## amorphous HfO₂ with 6.7×10¹⁴ OH/cm², reaction Hf(NMe2)4 → HfC8H24N4(H)* (in which the surface's O-H bond parts, with what it took from the surface in brackets; Hf(NMe2)4 = tetrakis(dimethylamido)hafnium) at a full inhibitor layer of 1-hexyne (bound by BuCCH + OH* → C6H9* + H2O; 5.0 per nm²), simulation cell cross-section 1.19 nm²
ωB97M-V//r²SCAN+rVV10 results
remark: not checked against measurements; a product has no bond to the surface, and might desorb; one patch of a glass that a learned potential made; the inhibitors move aside, over an unknown barrier
reaction energy (from the separated reactants to the adsorbed products): 1.47 eV

## clean W(110), reaction LaCp3 → C15H14La* + H* (by C-H scission; LaCp3 = tris(cyclopentadienyl)lanthanum) at a full inhibitor layer of (dimethylamino)trimethylsilane (bound by SiMe3(NMe2) → SiC5H14N* + ½ H2; 2.0 per nm²), less one molecule per cell,, simulation cell cross-section 1.48 nm²
optB88-vdW//r²SCAN+rVV10 results
remark: not checked against measurements
reaction energy (from the separated reactants to the adsorbed products): -2.79 eV

## amorphous Si₃N₄, surface groups: 4.3 NH₂/nm² + 4.3 NH/nm², reaction N-[C6H12BO2]* + HfCl4 → N-HfCl3* + [C6H12BO2]Cl at a full inhibitor layer of pinacolborane (bound by HBpin + H* → BC6H12O2* + H2; 1.7 per nm²), simulation cell cross-section 1.16 nm²
HSE06-D3(BJ)//r²SCAN+rVV10 results
remark: not checked against measurements; its edge-sharing tetrahedra may be unusually reactive; one patch of a glass that a learned potential made; the slab has a lower form
reaction energy (from the separated reactants to the adsorbed products): -1.41 eV
reaction energy (from the separated reactants to the separated products): -0.34 eV

## a-SiO₂/O-Ru(EtCp)* with 4.1 OH nm⁻², formed via O-H* + Ru(EtCp)(NC4H4) → O-Ru(EtCp)* + pyrrole, reaction Ru(EtCp)* + H2 → RuH(EtCp)* + H* (with that H on an atom that held the fragment), simulation cell cross-section 1.45 nm²
ωB97M-V//r²SCAN+rVV10 results
remark: not checked against measurements; one patch of a glass that a learned potential made; the precursor's own reaction is doubtful; the slab has a lower form
reaction energy (from the separated reactants to the adsorbed products): 0.50 eV

## amorphous MoO3 with 4.1 OH per nm² (a model of molybdenum's native oxide), carrying the product of O-H* + Ru(tmm)(CO)3 → O-Ru(CO)3(tmm·H)*, reaction Ru(CO)3(tmm·H)* + H2 → Ru(CO)2(tmm·H)(H2)* + CO, simulation cell cross-section 1.46 nm²
rev-vdW-DF2//r²SCAN+rVV10 results
remark: not checked against measurements; one patch of a glass that a learned potential made
reaction energy (from the separated reactants to the adsorbed products): 0.84 eV
reaction energy (from the separated reactants to the separated products): 1.04 eV
desorption energy of the gaseous product: 0.20 eV

## bare TiN(100) surface, reaction MoCl5 → MoCl4* + Cl* at a full inhibitor layer of pentanenitrile (bound by BuCN → C5H8N* + ½ H2; 2.8 per nm²), less one molecule per cell,, simulation cell cross-section 1.78 nm²
optB88-vdW//r²SCAN+rVV10 results
remark: not checked against measurements; its electronic state is in doubt
reaction energy (from the separated reactants to the adsorbed products): -5.22 eV

## clean Ru(0001), reaction [C5H6O2]H* + Ru(acac)2(CO)2 → [C5H6O2]Ru(acac)(CO)2* + Hacac (Ru(acac)2(CO)2 = bis(acetylacetonato)dicarbonylruthenium) at a full inhibitor layer of acetylacetone (enol) (bound by Hacac → C5H7O2* + ½ H2; 2.5 per nm²), simulation cell cross-section 1.57 nm²
rev-vdW-DF2//r²SCAN+rVV10 results
remark: not checked against measurements
reaction energy (from the separated reactants to the adsorbed products): 0.99 eV

## wurtzite CoO(0001) with 5.7 bridging OH per nm² (a model of cobalt's native oxide), reaction [C4H9O3P]H* + MoCl5 → [C4H9O3P]MoCl4* + HCl at a full inhibitor layer of butylphosphonic acid (bound by BuPO3H2 → PC4H10O3* + H*; 2.8 per nm²), 1.40 nm² cell
optB88-vdW//r²SCAN+rVV10 results
remark: not checked against measurements; a chelated product may be lower; this method nearly closes the oxide's gap
reaction energy (from the separated reactants to the adsorbed products): -1.38 eV